Computed values

vdW-DF3-opt2 predicts that a substitutional Pb impurity at the Ga site (Pb(Ga)) in BaIrGa2 (P63/mmc, no. 194) (1 in 16) has a substitution energy of 0.68 eV.

HSE06 predicts that a substitutional Pb impurity at the Sn site (Pb(Sn)) in Ag2HgSnSTe3 (Cm, no. 8) (1 in 4) has a substitution energy of 0.68 eV.

r²SCAN predicts that a substitutional Fe impurity at the Co site (Fe(Co)) in CaCo2In9 (P6/mmm, no. 191) (1 in 6) has a substitution energy of 0.77 eV.

r²SCAN predicts that a substitutional Zn impurity at the Ga site (Zn(Ga)) (site 2 of 3) in Y2Pt3PdGa4 (C222, no. 21) (1 in 12) has a substitution energy of 0.41 eV.